We ran PBEsol on Si: the Si(001) surface with 3 O and 3 H added, structure 736c60 and found that its relative energy (starting structure = 0) is -2.10 eV.

We ran PBEsol on SiO2: α-quartz with 2 H added, structure 01d4c7 and found that its relative energy (starting structure = 0) is -0.89 eV.

We ran PBEsol on HfO2: monoclinic HfO2 with 1 F and 2 H added, and 1 O removed, in charge state +1, structure dd9aef and found that its relative energy (starting structure = 0) is 0.26 eV.

We ran PBEsol on Al2O3: α-Al2O3 with 2 N added and 1 O removed, in charge state −2, structure 861e49 and found that its relative energy (starting structure = 0) is -1.77 eV.

We ran PBEsol on GaN: the GaN(10−10) surface with 2 N and 4 H added, structure 7eecde and found that its relative energy (starting structure = 0) is -7.50 eV.